Simulation summary

AsSBr [P2_1/m, #11]; PBEsol+D3; lowest ω_opt(Γ) (< 0 if imaginary): 81.68 cm⁻¹
ZrCo2Zn [Fm-3m, #225]; PET-OMat-S (machine-learned potential); volume: 13.7 A^3/atom
Mg2CdZnO4 [R3m]; r2SCAN meta-GGA; hole conductivity effective mass (directional harmonic mean): 1.171 m_0
CuGa3P2Te2 [P-4m2, #115], on the lattice of CuGa3P2Se2; HSE06 hybrid DFT; lowest ω_opt(Γ) (< 0 if imaginary): 36.28 cm⁻¹